Computed values

At the r2SCAN level, Y2Ni2Al3 (space group C2/m) shows an electrons per atom (filled shells, Y 4d) of 2.1, a band centre from the Fermi level (filled shells, Y 4d) of -2.08 eV, an electrons per atom (filled shells, Ni 3d) of 8.9, a band centre from the Fermi level (filled shells, Ni 3d) of -2.14 eV, an electrons per atom (filled shells, Al 3p) of 2.4 and a band centre from the Fermi level (filled shells, Al 3p) of -2.98 eV.
According to r2SCAN, Ba3Zn2 (space group P4/mmm) has an electrons per atom (filled shells, Ba 5p) of 6.0, a band centre from the Fermi level (filled shells, Ba 5p) of -14.29 eV, an electrons per atom (filled shells, Zn 3d) of 10 and a band centre from the Fermi level (filled shells, Zn 3d) of -7.19 eV.
According to r2SCAN, Ba4CaSb3O12 (space group Im-3m) has an electrons per atom (filled shells, Ba 5p) of 5.9, a band centre from the Fermi level (filled shells, Ba 5p) of -13.88 eV, an electrons per atom (filled shells, Sb 5s) of 0.9, a band centre from the Fermi level (filled shells, Sb 5s) of -10.00 eV, an electrons per atom (filled shells, Sb 5p) of 1.1 and a band centre from the Fermi level (filled shells, Sb 5p) of -7.46 eV.
At the r2SCAN level, Ce2CmO6 (space group P-3m1) shows an electrons per atom (filled shells, Cm 5f) of 6.8, a band centre from the Fermi level (filled shells, Cm 5f) of -1.89 eV, an electrons per atom (filled shells, O 2p) of 4.6 and a band centre from the Fermi level (filled shells, O 2p) of -2.36 eV.
According to r2SCAN, YRhTe (space group F-43m) has an electrons per atom (filled shells, Y 4d) of 2.1, a band centre from the valence band top (filled shells, Y 4d) of -2.78 eV, an electrons per atom (filled shells, Rh 4d) of 8.5, a band centre from the valence band top (filled shells, Rh 4d) of -2.32 eV, an electrons per atom (filled shells, Te 5s) of 1.6 and a band centre from the valence band top (filled shells, Te 5s) of -12.52 eV.
At the r2SCAN+rVV10 level, Ta4SiTe4 (space group Pbam) shows an electrons per atom (filled shells, Ta 5d) of 4.1, a band centre from the Fermi level (filled shells, Ta 5d) of -2.52 eV, an electrons per atom (filled shells, Si 3p) of 2.7, an electrons per atom (filled shells, Te 5s) of 1.8, a band centre from the Fermi level (filled shells, Te 5s) of -11.24 eV and an electrons per atom (filled shells, Te 5p) of 4.3.
At the r2SCAN+U level, Ba4YMn3O12 (space group R-3m) shows an electrons per atom (filled shells, Ba 5p) of 5.9, a band centre from the Fermi level (filled shells, Ba 5p) of -10.59 eV, an electrons per atom (filled shells, Y 4d) of 1.4, a band centre from the Fermi level (filled shells, Y 4d) of -2.56 eV, an electrons per atom (filled shells, Mn 3d) of 4.8 and a band centre from the Fermi level (filled shells, Mn 3d) of -3.50 eV.
According to r2SCAN, Ba3BiSc2O9 (space group P-3m1) has an electrons per atom (filled shells, Ba 5p) of 5.9, a band centre from the Fermi level (filled shells, Ba 5p) of -10.48 eV, an electrons per atom (filled shells, Bi 6s) of 0.9, a band centre from the Fermi level (filled shells, Bi 6s) of -8.51 eV, an electrons per atom (filled shells, Bi 6p) of 1.1 and a band centre from the Fermi level (filled shells, Bi 6p) of -3.96 eV.